Computed values

Q: What does r2SCANh give for ordered In0.5Ga0.5O [R-3m]?
A: The heat of formation is -1.66 eV per atom.

Q: What does DFT-r2SCAN give for Ga7AlAs8 [F-43m]?
A: The heat of formation is -0.47 eV per atom.

Q: What does DFT-r2SCAN give for Na3Sr3Cd [Imm2]?
A: The heat of formation is -0.03 eV per atom.

Task: estimate the r2SCAN+rVV10 result for CdZn4Te4S [Imm2].
Answer: heat of formation -0.59 eV per atom

Q: What does DFT-r2SCAN give for MgSb4Se7 [P-3m1]?
A: The heat of formation is -0.45 eV per atom.

Q: What does DFT-r2SCAN give for Ca2V2O7 [P-1]?
A: The heat of formation is -3.00 eV per atom.

Task: estimate the DFT-r2SCAN result for Ca3ZnO [Pm-3m].
Answer: heat of formation -1.34 eV per atom

Q: What does DFT-r2SCAN give for Ba8In2Ga [C2/m]?
A: The heat of formation is -0.34 eV per atom.

Task: estimate the DFT-r2SCAN result for Ti2GeH [I4/mcm].
Answer: heat of formation -0.69 eV per atom

Task: estimate the DFT-r2SCAN result for Ca2Cu17 [R-3m].
Answer: heat of formation -0.06 eV per atom

Q: What does DFT-r2SCAN give for Ta2Mo [I4/mmm]?
A: The heat of formation is -0.16 eV per atom.

Task: estimate the r2SCAN+U result for AlCrCl6 [C2].
Answer: heat of formation -1.59 eV per atom